With scalar-relativistic r2SCAN, we obtain for an isolated pair of neutral O and As atoms (lowest electronic state found) a highest occupied orbital energy (1 Å apart) of -3.09 eV, a highest occupied orbital energy (1.1 Å apart) of -3.29 eV, a highest occupied orbital energy (1.2 Å apart) of -3.57 eV, a highest occupied orbital energy (1.3 Å apart) of -3.89 eV and a highest occupied orbital energy (1.4 Å apart) of -4.22 eV. With r2SCAN + harmonic transition-state theory, we obtain for migration of the O interstitial in Os [P6$_3$/mmc] (in the fastest direction, along [001]) (remark: this method missed its lab check on diffusivities; most of the impurity would be trapped at vacancies, so a measured diffusivity would be lower; reaching this path from the most stable site may cost more) a log10 of the diffusivity in m²/s (100 °C) of -27.7, a log10 of the diffusivity in m²/s (400 °C) of -18.2, a log10 of the diffusivity in m²/s (800 °C) of -13.9, an activation energy of diffusion (Arrhenius slope at 400 °C) of 1.57 eV and a log10 of the diffusion prefactor D0 in m²/s (400 °C) of -6.5. With scalar-relativistic PBE0, we obtain for an isolated pair of neutral V and Tl atoms (lowest electronic state found, head-on collision, by centre-of-mass energy) (remark: not checked against measurements) a distance of closest approach (at 300 eV) of 0.886 Å, a distance of closest approach (at 1000 eV) of 0.651 Å and a distance of closest approach (at 3000 eV) of 0.466 Å. With optB88-vdW//rev-vdW-DF2, we obtain for HI adsorbed on the Si-terminated (10$\bar{1}$1) surface of hexagonal MoSi$_2$ (remark: the same calculation in rev-vdW-DF2 missed its lab check; some starts fell apart, so it may be short-lived) an adsorption energy (negative if bound) of -0.36 eV. With r2SCAN-D4//ωB97X-D3(BJ), we obtain for the gas-phase dissociation MoCl3(OtBu) → MoCl3 + OtBu (remark: not checked against measurements) a bond dissociation energy at 0 K of 3.56 eV. With harmonic transition-state theory on rev-vdW-DF2, we obtain for SiHF* ⟶ SiF* + H* at the Ni-terminated (100) facet of δ-phase Ni$_2$Si (lattice constants b < a < c) (remark: this method missed its lab check on barriers) a log10 of the forward rate constant in s⁻¹ (200 °C) of 11.3, a log10 of the forward rate constant in s⁻¹ (300 °C) of 11.7, a log10 of the forward rate constant in s⁻¹ (400 °C) of 12.0 and a log10 of the backward rate constant in s⁻¹ (300 °C, per site at unit coverages) of 12.5. Calculations on gaseous NiCl2(cod) (name: dichloro(1,5-cyclooctadiene)nickel) with PBE0-D3(BJ)//ωB97X-D3(BJ) (remark: not checked against measurements) yield a vertical ionization energy of 8.90 eV, an adiabatic ionization energy (the cation is rearranged) of 8.25 eV, a vertical electron affinity of 1.78 eV and an adiabatic electron affinity of 2.19 eV. Calculations on the gas-phase dissociative electron attachment e⁻ + Mo(O)Me → MoO + CH3⁻ with r2SCAN-D4//ωB97X-D3(BJ) (remark: not checked against measurements) yield a thermochemical threshold energy at 0 K of 2.83 eV. With PBE0-D3(BJ)/SMD//B3LYP-D4 with no outer waters, we obtain for the aqueous equilibrium [Ti(OH)4(H2O)2] + C7H6O3 ⇌ [Ti(C7H4O3)(OH)2(H2O)2] + 2 H2O (ligand, in any protonation state: salicylate) (remark: not checked against measurements, and ωB97M-V/SMD's mean absolute error on binding constants is 8.1 log units) a log10 of the equilibrium constant at 25 °C of 7.6. Calculations on the aqueous conversion of [Zn(C2H7NO)(OH)(H2O)]⁺ (distorted tetrahedral, singlet, ligand bound by 1 alcohol OH and 1 amine N, protonated at coordinated alcohol O) to [Zn(C2H7NO)(OH)(H2O)3]⁺ (trigonal bipyramidal, singlet, ligand bound by 1 amine N, protonated at alcohol O) (balanced by liquid water; ligand, in any protonation state: ethanolamine) with LC-ωPBE-D3(BJ)/SMD//B3LYP-D4 with no outer waters (remark: not checked against measurements) yield a standard Gibbs energy change at 25 °C of 21.7 kJ/mol. With DFT-HSE06, we obtain for an O vacancy with added 2 F near the interface of amorphous SiO2 on amorphous InGaZnO4 (3.1 Å into the amorphous InGaZnO4 from interface 2) (remark: one site in one model; not checked against measurements) a binding energy (positive if bound) relative to 2 separate atoms of interstitial F 5.1 Å into the amorphous InGaZnO4 (Fermi level at the CBM of amorphous InGaZnO4) of 2.53 eV. Calculations on OH adsorbed on Rh(111) with RPBE//rev-vdW-DF2 (remark: the same calculation in rev-vdW-DF2 missed its lab check) yield a formation energy (against H2O(g) and H2(g)) of 0.53 eV. With DFT-r2SCAN, we obtain for B1 CNb (remark: not checked against measurements) a Fermi surface area summed over both spins of 42.6 Å⁻², a mean Fermi velocity of 8.59 ×10⁵ m/s and a density of states at the Fermi level of 0.350 states/(eV atom). With transition-state theory on rev-vdW-DF2//r2SCAN+rVV10, we obtain for the reaction Ru(chd)(CO)3 → Ru(chd)(CO)2* + CO* (Ru(chd)(CO)3 = tricarbonyl(1,3-cyclohexadiene)ruthenium) at a full inhibitor layer of butylphosphonic acid (bound by BuPO3H2 → PC4H10O3* + ½ H2; 5.6 per nm²), less one molecule per cell, on TiN(100) (clean surface) (1.78 nm² cell, gas at 10 Pa) (remark: not checked against measurements; from a constrained structure, not a true saddle; with estimated vibrations) a log10 of the rate constant of the reaction from the adsorbed state in s⁻¹ (250 °C) of -34.0. With harmonic transition-state theory on rev-vdW-DF2, we obtain for AlBrI_ads → AlBr_ads + I_ads on aluminum-terminated Al$_3$Ta(110) (remark: this method missed its lab check on barriers) a log10 of the forward rate constant in s⁻¹ (200 °C) of 6.1, a log10 of the forward rate constant in s⁻¹ (300 °C) of 7.2 and a log10 of the forward rate constant in s⁻¹ (400 °C) of 8.0. Calculations on the C-O pair (C$_{i}$–O$_{i}$) in 4H-CSi (4H polytype, charge 0, on the C site with 4 Si at 1.88 to 1.90 Å, atom: O with 1 C at 1.48 Å and 2 Si at 1.66 to 1.74 Å, part of the defect) with DFT-r2SCAN yield a Bader charge of O (ground state) of -1.50 e. Calculations on the gas-phase reaction YCl2(NH2) → YCl2 + NH2 with r2SCAN-D4//PBE0-D3(BJ) (remark: not checked against measurements) yield a bond dissociation enthalpy at 298 K of 408.4 kJ/mol. With ωB97M-V/SMD//B3LYP-D4, we obtain for Ge–Ge bond cleavage in GeH(GeH$_3$)(SiH$_3$)-GeH$_3$ (SiGe cluster model) by H2O in aqueous solution (3 further explicit waters, in pure water, direct path with no adduct) (remark: this method missed its lab check; the change with temperature is unreliable; a lower path may exist; ωB97M-V's barriers for Ge and SiGe are far above those from measured etch rates) a Gibbs energy barrier at 80 °C (largest rise from the reactants or any minimum reached first) of 181.6 kJ/mol, a log10 of the Eyring rate per bond in s⁻¹ (80 °C, in pure water) of -14.0, a Gibbs energy barrier at 160 °C (largest rise from the reactants or any minimum reached first) of 191.8 kJ/mol and a log10 of the Eyring rate per bond in s⁻¹ (160 °C, in pure water) of -10.2. With HSE06 on r2SCAN geometries, we obtain for an In atom (bonded to 5 O; 2.58 Å from the defect) at interstitial H (charge +1; as a hydroxyl; nearest metals Ga at 2.5 Å, In at 2.6 Å, In at 2.6 Å, In at 2.9 Å and In at 2.9 Å) in a-In-Ga-O (cation ratio In:Ga = 1:2) (remark: such values missed their lab check, which had only other elements; a learned potential made the glass; includes a lasting rearrangement of the glass) a quadrupole coupling C_Q of ¹¹⁵In of -358 MHz. With CCSD(T)//PBE0-D3(BJ), we obtain for the gas-phase reaction GaMe3(py) → GaMe3 + pyridine (py: pyridine) a bond dissociation enthalpy at 298 K of 81.7 kJ/mol. With RPBE//rev-vdW-DF2, we obtain for MoO$_2$F adsorbed on the Mo (111) facet (remark: the same calculation in rev-vdW-DF2 missed its lab check on binding energies) a harmonic free energy of adsorption at 10 Pa (200 °C) of -3.63 eV, a harmonic free energy of adsorption at 10 Pa (300 °C) of -3.32 eV and a harmonic free energy of adsorption at 10 Pa (400 °C) of -3.01 eV. Calculations on a Ca-on-Si substitution in zinc blende GeSi (ordered model, neutral, Ca relaxed off the site, 1e20 defects/cm³) with PBEsol (partly with r2SCAN force constants) + T-matrix and Boltzmann transport (remark: the same calculation in r2SCAN missed its lab check; rough, as its electronic state depends on the k-points; the real, disordered material conducts heat much less well; rough, as an atom is too loosely held to be harmonic; rough, as it relaxed to another structure than r2SCAN's; that move may be an artifact of one k-point; rough, as its distortion may be an artifact of one k-point; sensitive to a small gap between the defect's levels) yield a mean phonon-defect scattering rate (0.5 THz) of 0.63 ns⁻¹, a mean phonon-defect scattering rate (1 THz) of 27 ns⁻¹, a mean phonon-defect scattering rate (1.5 THz) of 300 ns⁻¹, a mean phonon-defect scattering rate (2 THz) of 160 ns⁻¹, a mean phonon-defect scattering rate (3 THz) of 150 ns⁻¹ and a mean phonon-defect scattering rate (4 THz) of 120 ns⁻¹. With HSE06 (relaxed in HSE06), we obtain for an interstitial O2 molecule in amorphous In-Ga-Zn oxide (In:Ga:Zn = 1:4:1) (at a site beside a void where it rests at charge 0 as a triplet O2 molecule, with O bonded to Zn at 2.44 Å, and O bonded to no metal) (remark: a learned potential made the glass; not checked against measurements, and a related check on crystals missed; one site in one model) a transition level below conduction band (0/-2) of 0.99 eV, a transition level below conduction band (0/-1) of 0.70 eV and a transition level below conduction band (-1/-2) of 1.28 eV. With RPBE//r2SCAN+rVV10, we obtain for the reaction Hf(hfac)2* + 2 F* → HfF2(hfac)2(g) at the added Hf atom (originally bonded to 6 F) on HfF$_4$(100) with a single HfF$_4$ unit added (1.52 nm² cell) (remark: not checked against measurements) a desorption energy of the etch product of -0.41 eV. Calculations on antipolar Pbca-HfO$_2$ with 3.12% of the host cations replaced by barium and 1.56% of the oxygen sites left vacant to compensate (clamped to the polar phase's (111) plane at +2% biaxial strain, in its own lowest orientation, one quasi-random Hf31BaO63 cell) with HSE06 on r2SCAN+rVV10 geometries (remark: not checked against measurements) yield a highest filled level relative to the polar Pca21 film's (aligned at the anions) of -0.03 eV and a lowest empty level relative to the polar Pca21 film's (aligned at the anions) of 0.13 eV. With RPBE//r2SCAN+rVV10, we obtain for the reaction CBr4(g) → CBr3* + Br* (dissociative adsorption; CBr3 goes to the As atom and Br to the Ga atom) at two bonded surface atoms (bare Ga and bare As) on adsorbate-free GaAs(111)A in its (2×2) phase (1.66 nm² cell) (remark: not checked against measurements; other bonds change too) a reaction energy (from the separated reactants to the product) of -0.47 eV. With binary-encounter-Bethe (BEB) theory on Hartree-Fock orbitals with an ωB97M-V threshold, we obtain for gaseous GaFCl (name: chlorofluorogallium) (remark: not checked against measurements) an electron energy at the peak of the ionization cross section of 84 eV. Calculations on AlCl3/Ir(111) with detailed balance with unit sticking on RPBE//rev-vdW-DF2 (remark: the same calculation in rev-vdW-DF2 missed its lab check on binding energies) yield a log10 of the desorption rate constant in s⁻¹ (200 °C) of 8.6, a log10 of the desorption rate constant in s⁻¹ (300 °C) of 10.0 and a log10 of the desorption rate constant in s⁻¹ (400 °C) of 10.9. With r2SCAN ΔSCF, we obtain for a gallium–oxygen divacancy (V$_{Ga}$–V$_{O}$) in GaInO$_4$Zn [P2/m] (Ga and Zn ordered in rows, charge -1, on the O site with 2 Ga at 1.88 to 2.15 Å and 2 Zn at 1.97 Å, atom: O with 1 Ga at 1.79 Å and 2 Zn at 1.88 to 2.02 Å, 2.2 Å from the defect) (remark: such values missed their lab check) a core-level O 1s binding-energy shift (relative to the same site in the perfect crystal) of -1.64 eV, a core-level O 1s binding-energy shift (relative to the mean over O's sites in the perfect crystal) of -1.37 eV, an initial-state part of the O 1s shift (relative to the same site in the perfect crystal) of -1.66 eV and a final-state (screening) part of the O 1s shift (relative to the same site in the perfect crystal) of 0.02 eV. With a mean-field microkinetic model on r2SCAN+rVV10//rev-vdW-DF2 (worse than guessing on published processes), we obtain for Al₃Ti ALD (thermal, substrate: Al-terminated Al₃Ti(110), pulse 1: TiI₄, pulse 2: AlH₃(N(CH₃)₃)) (doses: 10 Pa for 2 s then 100 Pa for 10 s, with 5 s purges) (remark: this model missed its lab check; some by-products' volatility is assumed; saturation is unsure, as dense layers rebuild the surface; the cycles deposit an excess of the co-reactant's metal; the amount may depend on the film's assumed reach; the co-reactant alone keeps depositing its own metal) a net Al growth per cycle (400 °C) of 2500 atoms/nm² and a net Ti growth per cycle (400 °C) of 0.00 atoms/nm². Calculations on the reaction HCO* → CH* + O* on Si-terminated TaSi2(10-12) with optB88-vdW//rev-vdW-DF2 (remark: not checked against measurements; the surface itself rearranges) yield a reaction energy (each species adsorbed separately) of -2.01 eV. With optB88-vdW//rev-vdW-DF2, we obtain for CO adsorbed on Ru(0001) precovered with 5.9 Cl per nm² (1.02 nm² cell) (remark: the same calculation in rev-vdW-DF2 missed its lab check on clean surfaces) an adsorption energy (negative if bound) of -1.97 eV and a change in adsorption energy from the clean surface (positive if weaker) of 0.02 eV.